Simulation summary

Q: What does DD-r2SCAN give for a boron–nitrogen defect pair (B_{Al}–N_{i}) in AlN (in its lowest form at each charge) (remark: not checked against measurements)?
A: The algebraically smallest eigenvalue of P_ij, the elastic dipole tensor, in the 0 charge state (positive if the crystal expands) is -7.0 eV, the second-largest principal component of the elastic dipole tensor for charge state 0 (positive if the defect expands the lattice) is -5.5 eV and the largest principal value of the elastic dipole tensor in charge state 0 (positive for lattice expansion) is 13.9 eV.

Task: estimate the r²SCAN result for a nitrogen–carbon defect pair (N_{Si}–C_{i}) in Si (in its lowest form at each charge).
Answer: algebraically smallest eigenvalue of P_ij, the elastic dipole tensor, in the 0 charge state (positive if the crystal expands) -23.4 eV, second-largest principal component of the elastic dipole tensor for charge state 0 (positive if the defect expands the lattice) -11.9 eV and largest principal value of the elastic dipole tensor in charge state 0 (positive for lattice expansion) -1.3 eV

Q: What does DD-r2SCAN give for a vacancy of Al in α-Al2O3 in R-3c (in its lowest form at each charge) (remark: the supercell may bias an open shell's anisotropy; not checked against measurements)?
A: The minimum eigenvalue of the elastic dipole tensor P(q = -2), electron chemical potential at the VBM (positive for a defect that expands the host) is 1.7 eV, the intermediate principal value of the elastic dipole tensor (positive = expansive) for charge state -2, Fermi level at the VBM is 11.7 eV and the maximum principal elastic dipole, charge -2, E_F − E_VBM = 0 (positive for expansion) is 13.9 eV.

Q: What does PBEsol give for interstitial argon in monoclinic ZrO2 in P21/c, #14 (in the lowest form on its migration path) (remark: not checked against measurements)?
A: The algebraically smallest eigenvalue of P_ij, the elastic dipole tensor, in the 0 charge state (positive if the crystal expands) is 11.2 eV, the second-largest principal component of the elastic dipole tensor for charge state 0 (positive if the defect expands the lattice) is 14.0 eV and the largest principal value of the elastic dipole tensor in charge state 0 (positive for lattice expansion) is 16.8 eV.

Q: What does HSE06 give for a boron–vacancy defect pair (B_{Si}–V_{C}) in 4H-SiC (in its lowest form at each charge) (remark: not checked against measurements)?
A: The minimum eigenvalue of the elastic dipole tensor P(q = -1), electron chemical potential at the VBM (positive for a defect that expands the host) is -27.3 eV, the intermediate principal value of the elastic dipole tensor (positive = expansive) for charge state -1, Fermi level at the VBM is -6.1 eV and the maximum principal elastic dipole, charge -1, E_F − E_VBM = 0 (positive for expansion) is 4.3 eV.

Q: What does HSE06 give for fluorine replacing oxygen in ZrHfO4 in Pc, #7 (an ordered alloy, in its lowest form at each charge) (remark: not checked against measurements)?
A: The minimum eigenvalue of the elastic dipole tensor P(q = +1), electron chemical potential at the VBM (positive for a defect that expands the host) is -2.9 eV, the intermediate principal value of the elastic dipole tensor (positive = expansive) for charge state +1, Fermi level at the VBM is 1.6 eV and the maximum principal elastic dipole, charge +1, E_F − E_VBM = 0 (positive for expansion) is 3.6 eV.

Q: What does HSE06 give for a nitrogen–nitrogen defect pair (N_{i}–N_{i}) in GaN (in its lowest form at each charge) (remark: not checked against measurements)?
A: The minimum eigenvalue of the elastic dipole tensor P(q = +1), electron chemical potential at the VBM (positive for a defect that expands the host) is 9.1 eV, the intermediate principal value of the elastic dipole tensor (positive = expansive) for charge state +1, Fermi level at the VBM is 19.7 eV and the maximum principal elastic dipole, charge +1, E_F − E_VBM = 0 (positive for expansion) is 44.3 eV.

Task: estimate the RPBE result for W on Ni's site next to a vacancy of Ni in MnP-type NiSi in Pnma (in the lowest form on its migration path) (remark: a rival form or path lies close; not checked against measurements).
Answer: lowest principal elastic dipole moment (positive sign: defect expands the lattice) -0.5 eV, intermediate eigenvalue of the elastic dipole tensor (positive for lattice expansion) 3.7 eV and elastic dipole tensor, max. principal value (> 0 for expansion) 6.6 eV

Task: estimate the r²SCAN result for a fluorine–titanium defect pair (F_{O}–Ti_{Hf}) in ferroelectric orthorhombic HfO2 (in its lowest form at each charge) (remark: the supercell may bias an open shell's anisotropy; not checked against measurements).
Answer: algebraically smallest eigenvalue of P_ij, the elastic dipole tensor, in the 0 charge state (positive if the crystal expands) -4.2 eV, second-largest principal component of the elastic dipole tensor for charge state 0 (positive if the defect expands the lattice) -1.4 eV and largest principal value of the elastic dipole tensor in charge state 0 (positive for lattice expansion) 0.3 eV

Task: estimate the DD-r2SCAN result for a fluorine–hydrogen defect pair (F_{O}–H_{i}) in beta-Ga2O3 (in its lowest form at each charge) (remark: not checked against measurements).
Answer: algebraically smallest eigenvalue of P_ij, the elastic dipole tensor, in the 0 charge state (positive if the crystal expands) 3.6 eV, second-largest principal component of the elastic dipole tensor for charge state 0 (positive if the defect expands the lattice) 8.6 eV and largest principal value of the elastic dipole tensor in charge state 0 (positive for lattice expansion) 13.1 eV

Task: estimate the PBEsol result for interstitial Li in rutile SnO2 in P42/mnm (in the lowest form on its migration path) (remark: not checked against measurements).
Answer: minimum eigenvalue of the elastic dipole tensor P(q = +1), electron chemical potential at the VBM (positive for a defect that expands the host) 2.1 eV, intermediate principal value of the elastic dipole tensor (positive = expansive) for charge state +1, Fermi level at the VBM 5.7 eV and maximum principal elastic dipole, charge +1, E_F − E_VBM = 0 (positive for expansion) 5.7 eV

Q: What does r²SCAN give for interstitial H in cubic BAs in F-43m (in its lowest form at each charge) (remark: not checked against measurements)?
A: The algebraically smallest eigenvalue of P_ij, the elastic dipole tensor, in the 0 charge state (positive if the crystal expands) is 2.8 eV, the second-largest principal component of the elastic dipole tensor for charge state 0 (positive if the defect expands the lattice) is 2.8 eV and the largest principal value of the elastic dipole tensor in charge state 0 (positive for lattice expansion) is 17.2 eV.

Task: estimate the HSE06 result for a fluorine–fluorine defect pair (F_{i}–F_{i}) in ZnGaInO4 in P2/m, #10 (with its cations ordered, in its lowest form at each charge) (remark: not checked against measurements).
Answer: algebraically smallest eigenvalue of P_ij, the elastic dipole tensor, in the 0 charge state (positive if the crystal expands) 14.8 eV, second-largest principal component of the elastic dipole tensor for charge state 0 (positive if the defect expands the lattice) 20.7 eV and largest principal value of the elastic dipole tensor in charge state 0 (positive for lattice expansion) 28.9 eV

Q: What does r²SCAN give for interstitial copper in alpha-quartz SiO2 in P3221, #154 (in the lowest form on its migration path) (remark: not checked against measurements)?
A: The minimum eigenvalue of the elastic dipole tensor P(q = +1), electron chemical potential at the VBM (positive for a defect that expands the host) is 0.7 eV, the intermediate principal value of the elastic dipole tensor (positive = expansive) for charge state +1, Fermi level at the VBM is 1.1 eV and the maximum principal elastic dipole, charge +1, E_F − E_VBM = 0 (positive for expansion) is 3.6 eV.

Task: estimate the r²SCAN result for boron replacing silicon in beta-Si3N4 in P63/m, #176 (in its lowest form at each charge) (remark: the supercell may bias an open shell's anisotropy; not checked against measurements).
Answer: algebraically smallest eigenvalue of P_ij, the elastic dipole tensor, in the 0 charge state (positive if the crystal expands) -15.4 eV, second-largest principal component of the elastic dipole tensor for charge state 0 (positive if the defect expands the lattice) -8.8 eV and largest principal value of the elastic dipole tensor in charge state 0 (positive for lattice expansion) -7.5 eV

Task: estimate the PBEsol result for interstitial silicon in cubic Y2O3 in Ia-3, #206 (in the lowest form on its migration path) (remark: not checked against measurements).
Answer: minimum eigenvalue of the elastic dipole tensor P(q = +4), electron chemical potential at the VBM (positive for a defect that expands the host) 18.2 eV, intermediate principal value of the elastic dipole tensor (positive = expansive) for charge state +4, Fermi level at the VBM 19.8 eV and maximum principal elastic dipole, charge +4, E_F − E_VBM = 0 (positive for expansion) 22.4 eV

Q: What does HSE06 give for a vacancy of Hf next to interstitial H in HfSiO4 in I41/amd (in its lowest form at each charge) (remark: not checked against measurements)?
A: The minimum eigenvalue of the elastic dipole tensor P(q = -1), electron chemical potential at the VBM (positive for a defect that expands the host) is -0.5 eV, the intermediate principal value of the elastic dipole tensor (positive = expansive) for charge state -1, Fermi level at the VBM is 10.6 eV and the maximum principal elastic dipole, charge -1, E_F − E_VBM = 0 (positive for expansion) is 14.9 eV.

Q: What does HSE06 give for interstitial N in C in Fd-3m (in the lowest form on its migration path) (remark: the same calculation in r2SCAN missed its lab check)?
A: The algebraically smallest eigenvalue of P_ij, the elastic dipole tensor, in the 0 charge state (positive if the crystal expands) is 11.8 eV, the second-largest principal component of the elastic dipole tensor for charge state 0 (positive if the defect expands the lattice) is 13.8 eV and the largest principal value of the elastic dipole tensor in charge state 0 (positive for lattice expansion) is 59.7 eV.

Q: What does DD-r2SCAN give for a vacancy of O next to a vacancy of O in wurtzite ZnO in P63mc (in its lowest form at each charge) (remark: the pair may not be bound; not checked against measurements)?
A: The algebraically smallest eigenvalue of P_ij, the elastic dipole tensor, in the 0 charge state (positive if the crystal expands) is -16.3 eV, the second-largest principal component of the elastic dipole tensor for charge state 0 (positive if the defect expands the lattice) is -16.0 eV and the largest principal value of the elastic dipole tensor in charge state 0 (positive for lattice expansion) is -14.1 eV.

Task: estimate the r²SCAN result for manganese replacing boron in c-BN (in its lowest form at each charge) (remark: the spin is unsure; not checked against measurements).
Answer: minimum eigenvalue of the elastic dipole tensor P(q = +1), electron chemical potential at the VBM (positive for a defect that expands the host) 19.5 eV, intermediate principal value of the elastic dipole tensor (positive = expansive) for charge state +1, Fermi level at the VBM 19.5 eV and maximum principal elastic dipole, charge +1, E_F − E_VBM = 0 (positive for expansion) 22.9 eV

Task: estimate the HSEsol result for Zn on Cu's site in Cu2O in Pn-3m (in its lowest form at each charge) (remark: not checked against measurements).
Answer: minimum eigenvalue of the elastic dipole tensor P(q = +1), electron chemical potential at the VBM (positive for a defect that expands the host) 1.7 eV, intermediate principal value of the elastic dipole tensor (positive = expansive) for charge state +1, Fermi level at the VBM 1.7 eV and maximum principal elastic dipole, charge +1, E_F − E_VBM = 0 (positive for expansion) 3.2 eV